Computed values

Task: estimate the RPBE//r²SCAN+rVV10 result for the reaction Zr* + 4 F* + 2 SiH4(g) → Zr vacancy + ZrH2F2(g) + 2 SiH3F(g) at a top Zr atom (originally bonded to 6 F; already out on the surface, 6.4 Å from its lattice site) on F-terminated m-ZrO₂(-111) (18.0 F nm⁻²) (surface: rebuilt, cell area: 1.33 nm²) (remark: r2SCAN+rVV10 missed its lab check on which materials etch; the surface has many rebuilt forms, and lower ones may exist; the surface is metastable, as it has a lower form).
Answer: overall reaction energy per atom removed 3.30 eV